Computed values

formula & symmetry & system & functional & shortest C-V interatomic distance [angstrom] & distance from C to the nearest ideal N lattice site (vacant) [angstrom] \\
\hline
V2N & P-31m & C migration by the interstitial mechanism, on the way C takes a site of N and pushes that atom out, at the highest saddle for diffusion along [001], C next to 6 V, host N displaced off the lattice sites & DFT-r2SCAN & 1.98 & 0.09 \\